Relaxed structures from a DFT study of interstitial O near the interface of amorphous HfO2 on monolayer WS2

They can include metastable forms and reference structures, such as a clean host or a free molecule. Learned potentials proposed many of the starting structures, and made any amorphous part.

A periodic cell (H16Hf92O193S64W32, charge -2), relaxed in HSE06+D3(BJ):
397
Lattice="12.6809 10.9819 0 -12.6808 10.9819 0 0 0 19.6542" pbc="T T T"
S 1.346 1.3 1.53
S -3.402 4.036 1.521
S -0.23 4.039 1.524
S 2.921 4.045 1.545
S -5.006 6.792 1.511
S -1.817 6.781 1.5
S 1.353 6.791 1.521
S 7.674 6.796 1.505
S -9.741 9.549 1.526
S -6.588 9.534 1.53
S -3.404 9.545 1.522
S -0.219 9.547 1.498
S 6.089 9.544 1.547
S 2.941 9.55 1.532
S 9.274 9.556 1.539
S -8.182 12.289 1.522
S -5.005 12.283 1.48
S -1.803 12.293 1.519
S 1.354 12.285 1.532
S 4.504 12.286 1.54
S 7.672 12.283 1.52
S 10.863 12.287 1.542
S -6.596 15.029 1.505
S -3.4 15.02 1.501
S -0.22 15.025 1.517
S 6.087 15.027 1.524
S -1.815 17.767 1.496
S 1.358 17.775 1.522
S -0.222 20.529 1.504
S 4.491 6.808 1.55
S 2.928 15.025 1.554
S 4.495 17.787 1.553
W -1.804 8.619 3.04
W -3.414 11.38 3.038
W -4.999 14.112 3.041
W -3.414 16.855 3.041
W -1.805 19.597 3.046
W -0.233 0.376 3.079
W -1.818 3.141 3.083
W 1.343 3.125 3.092
W -6.582 5.88 3.073
W -3.415 5.879 3.052
W -0.234 5.876 3.065
W 2.925 5.876 3.09
W 6.096 5.875 3.061
W -8.166 8.632 3.09
W -5.001 8.62 3.063
W 1.349 8.622 3.064
W 4.512 8.628 3.097
W 7.676 8.615 3.069
W -9.755 11.372 3.085
W -6.58 11.371 3.056
W -0.233 11.363 3.072
W 2.924 11.372 3.095
W 6.093 11.371 3.088
W 9.26 11.379 3.075
W -8.164 14.117 3.077
W -1.819 14.126 3.065
W 1.343 14.109 3.096
W 4.516 14.114 3.093
W 7.681 14.117 3.064
W -0.233 16.859 3.06
W 2.928 16.86 3.092
W 1.353 19.604 3.067
S 1.334 1.289 4.632
S 2.939 4.044 4.641
S -3.416 4.06 4.617
S -0.237 4.062 4.63
S -4.99 6.797 4.614
S -1.835 6.794 4.59
S 1.342 6.797 4.628
S 4.525 6.783 4.634
S 7.691 6.781 4.606
S -9.755 9.539 4.634
S -3.397 9.535 4.574
S -0.233 9.525 4.599
S 2.919 9.533 4.639
S 6.108 9.535 4.644
S 9.281 9.512 4.582
S -6.569 9.55 4.629
S -8.155 12.286 4.626
S -4.99 12.281 4.582
S -1.842 12.288 4.608
S 1.325 12.272 4.637
S 4.512 12.285 4.646
S 7.677 12.296 4.628
S 10.844 12.281 4.625
S -6.565 15.029 4.608
S -3.423 15.032 4.602
S -0.247 15.046 4.623
S 2.935 15.031 4.648
S 6.11 15.038 4.624
S -1.836 17.765 4.591
S 1.342 17.778 4.627
S 4.524 17.778 4.635
S -0.23 20.5 4.605
H 9.033 10.045 6.704
H -3.462 10.219 6.702
H -1.413 7.466 6.903
O -5.288 13.675 6.926
H -1.327 18.342 7.013
H -3.702 3.376 7.177
O -0.786 10.627 7.249
O 2.55 12.988 7.202
O -0.415 13.491 7.219
H -4.347 13.717 7.204
H 6.184 5.492 7.329
O -0.563 7.525 7.345
O 11.876 10.635 7.29
O -10.309 12.975 7.252
O -0.705 2.565 7.362
O 9.121 10.736 7.364
O -3.464 10.882 7.396
O -0.453 18.484 7.388
O 6.644 6.325 7.498
H 6.369 16.398 7.497
O 1.452 4.771 7.594
O -5.966 6.315 7.61
O 3.508 6.702 7.615
Hf 10.683 12.134 7.573
O 1.687 15.76 7.626
O 3.656 17.651 7.612
Hf -1.892 12.296 7.661
O 4.294 9.79 7.84
O 5.384 14.862 7.77
O -7.648 15.015 7.757
O -8.403 9.787 7.861
O 8.89 13.748 7.922
O -10.798 9.75 7.99
O 1.886 9.787 8.003
O -3.087 13.812 8.18
Hf 3.391 4.857 8.333
Hf -9.675 11.473 8.344
Hf 3.108 11.494 8.338
O 5.183 12.046 8.271
O -7.658 12.077 8.294
Hf 1.141 13.853 8.298
Hf 3.675 15.763 8.264
Hf 0.961 2.848 8.368
O -1.767 5.009 8.358
Hf -0.089 9.307 8.407
O -1.498 16.035 8.408
O 7.55 8.933 8.51
O -5.141 9.024 8.487
Hf -6.409 13.691 8.513
Hf -0.045 20.263 8.458
Hf 0.001 5.842 8.585
Hf 0.225 16.829 8.621
Hf -9.404 8.213 8.698
Hf 3.195 8.265 8.674
Hf 6.586 13.544 8.674
Hf 5.969 10.166 8.872
Hf -6.725 10.264 8.866
O 1.246 7.512 9.106
O 1.328 18.528 9.145
Hf 7.201 6.949 9.229
O 0.968 1.116 9.345
Hf -5.501 7.132 9.294
O -5.221 11.647 9.287
O 7.488 11.618 9.279
O 1.103 12.147 9.314
O -2.016 8.796 9.411
Hf 9.077 10.011 9.434
Hf -3.576 10.108 9.413
O -3.559 17.403 9.37
O -1.984 19.803 9.411
O -3.637 6.41 9.5
O -2.068 11.595 9.543
O 10.436 11.669 9.468
O 3.088 14.211 9.542
Hf -3.033 15.302 9.488
O -5.213 15.385 9.509
O 2.864 3.253 9.62
O -7.408 8.084 9.629
O 5.278 8.065 9.58
O 7.46 15.318 9.596
Hf -3.117 4.392 9.666
O 0.478 4.284 9.884
O 0.777 15.243 10.011
O 3.639 16.617 10.128
O 3.634 5.59 10.225
O 3.165 11.159 10.346
O 0.413 9.74 10.373
O -9.581 11.153 10.355
O 0.426 20.679 10.411
O -0.525 6.554 10.49
O 5.931 13.499 10.543
O -0.472 17.527 10.477
O -1.606 3.179 10.626
O -6.74 13.553 10.576
O -1.486 14.172 10.597
O 3.044 8.312 10.795
O 5.775 10.544 10.803
O -6.957 10.598 10.791
O 8.454 8.508 10.878
O -4.259 8.565 10.86
Hf -2.478 18.281 10.927
O 3.066 19.272 10.857
Hf -2.499 7.353 10.953
O -6.192 6.228 11.089
O 6.482 6.2 11.072
O 8.534 13.597 11.056
O -4.104 13.673 11.084
Hf 0.839 7.978 11.187
Hf -11.537 11.502 11.236
Hf 1.153 11.521 11.196
Hf 0.881 18.911 11.247
Hf 4.625 6.987 11.305
O 8.852 10.898 11.34
O -3.795 10.95 11.33
Hf 10.28 12.527 11.347
Hf -2.369 12.577 11.33
O -2.443 5.336 11.413
Hf 7.081 12.036 11.447
Hf -5.592 12.077 11.373
Hf 2.79 15.031 11.361
O -2.421 16.31 11.394
Hf 4.605 17.898 11.382
Hf 2.968 3.985 11.5
Hf -5.795 15.13 11.52
Hf 6.788 15.14 11.564
Hf -0.504 15.67 11.643
Hf -0.504 4.673 11.658
Hf -8.673 10.167 11.872
Hf 4.019 10.183 11.877
O 1.497 5.367 12.004
O 1.483 16.542 12.004
O 1.783 2.303 12.139
O -1.068 8.283 12.143
O 1.772 13.313 12.091
O -1.073 19.223 12.145
O -0.664 0.769 12.244
O -0.626 11.776 12.245
O 4.819 15.375 12.225
O 4.902 4.267 12.318
O -7.443 8.597 12.502
O 5.227 8.596 12.511
O -10.63 10.253 12.543
O 2.051 10.25 12.5
Hf -4.414 9.333 12.765
Hf 8.257 9.295 12.778
O -4.535 4.697 13.044
O -3.416 7.415 13.001
O 1.503 7.882 13.038
O -3.42 18.383 13.028
O -5.579 10.88 13.142
O -8.19 11.574 13.111
O 4.531 11.61 13.065
O -5.816 13.411 13.073
O 6.818 13.436 13.054
O -4.496 15.681 13.075
O 1.491 18.9 13.113
O 3.757 6.553 13.153
O 7.127 10.885 13.206
O -2.85 12.695 13.329
O 9.786 12.683 13.327
O 3.758 17.577 13.259
O -0.388 3.59 13.402
O -0.365 14.615 13.394
O -2.727 9.847 13.551
O 9.938 9.845 13.555
O 2.747 15.054 13.649
O 2.801 4.023 13.72
O -0.495 6.166 13.668
O -0.488 17.179 13.749
Hf 1.798 6.08 13.995
Hf 1.76 17.082 14.043
Hf -1.631 7.962 14.068
Hf 1.322 13.609 14.145
Hf -1.643 18.949 14.068
Hf 1.322 2.612 14.17
O -6.668 6.009 14.231
O 6.03 5.979 14.232
Hf -1.492 11.36 14.15
Hf 11.165 11.359 14.172
Hf -4.14 14.012 14.284
Hf 8.525 14.028 14.285
Hf 4.662 4.478 14.448
Hf -4.626 6.311 14.409
Hf 5.018 7.75 14.352
Hf -7.619 7.833 14.371
O -5.468 8.346 14.422
O 7.182 8.335 14.424
Hf 1.606 9.459 14.388
Hf -6.775 11.889 14.425
Hf 4.597 15.523 14.424
Hf -4.619 17.277 14.428
Hf 1.597 20.456 14.441
Hf 5.886 11.908 14.451
O -0.424 9.593 14.56
O -0.442 20.592 14.571
O -10.983 11.541 14.72
O 1.707 11.537 14.676
O 3.562 9.116 14.845
O -9.133 9.11 14.895
O -2.679 6.201 15.146
O 4.784 13.547 15.115
Hf -1.111 4.8 15.181
O -7.876 13.502 15.156
Hf -1.119 15.79 15.229
O -2.673 17.201 15.186
O 0.948 4.575 15.337
O -0.243 1.782 15.38
O 1.372 7.544 15.385
O -0.23 12.764 15.362
O 0.933 15.551 15.359
O 1.343 18.538 15.448
O -2.502 3.302 15.466
O -4.858 4.562 15.523
O 3.459 5.85 15.484
O 7.521 12.803 15.542
O -2.488 14.277 15.485
O -4.848 15.53 15.547
O 3.378 16.759 15.545
O -6.947 10.284 15.646
O -5.144 12.786 15.555
O 5.707 10.337 15.687
O -2.481 11.535 15.833
O 10.179 11.55 15.849
O -2.724 8.727 15.901
O 9.95 8.74 15.921
O 2.269 2.608 16.138
O 2.276 13.598 16.11
O -0.687 6.552 16.439
O -7.436 7.822 16.413
O 5.244 7.834 16.381
O -4.825 6.962 16.5
O 7.848 6.964 16.517
O -0.692 17.494 16.547
Hf -5.604 8.929 16.613
Hf 7.068 8.926 16.592
O -7.382 15.504 16.626
O 5.293 15.518 16.616
O -11.037 9.694 16.706
O 1.657 9.687 16.651
Hf 1.3 11.722 16.718
Hf -11.393 11.727 16.758
Hf -8.792 9.517 16.892
Hf 3.899 9.531 16.854
Hf -1.46 2.113 17.058
Hf -2.495 7.131 17.127
Hf -1.444 13.078 17.052
Hf -8.433 13.459 17.11
Hf 4.246 13.48 17.084
O -0.847 4.1 17.169
O -4.589 10.541 17.195
O 8.077 10.543 17.195
O -0.839 15.053 17.2
Hf -2.504 18.126 17.156
Hf 1.233 4.003 17.308
Hf -5.475 5.095 17.338
Hf 0.842 7.74 17.251
O -9.332 11.535 17.329
O 3.354 11.539 17.294
Hf 1.239 14.977 17.317
Hf 0.831 18.712 17.311
Hf -2.405 10.199 17.366
Hf 10.262 10.207 17.387
O -0.595 11.124 17.428
O 12.066 11.145 17.45
Hf -5.47 16.071 17.353
Hf 3.812 6.003 17.456
Hf -4.919 12.562 17.515
Hf 7.75 12.562 17.506
Hf 3.807 16.971 17.485
O 3.068 7.929 17.813
O 1.642 5.939 17.864
O -6.868 12.56 17.929
O 5.806 12.588 17.917
O 1.649 16.905 17.913
O 3.068 18.904 17.851
O 0.555 2.244 18.043
O -1.051 8.47 17.952
O 0.583 13.199 18.026
O -1.063 19.48 17.973
O 3.257 4.019 18.059
O 7.83 14.442 18.149
O 3.263 14.98 18.077
O -3.502 5.677 18.246
O -7.032 9.527 18.156
O 5.646 9.477 18.158
O -2.926 12.278 18.207
O 9.739 12.292 18.218
O -4.86 14.436 18.173
O -3.686 8.53 18.28
O 8.985 8.543 18.302
O -3.508 16.659 18.26
O 5.672 6.111 18.535
H -6.861 10.428 18.464
H 5.832 10.354 18.513
H -3.137 4.883 18.641
O -6.997 6.083 18.552
H -3.134 15.873 18.664
H -6.832 6.841 19.115
H 5.834 6.903 19.05
H -3.775 8.424 19.227
H 8.877 8.425 19.246
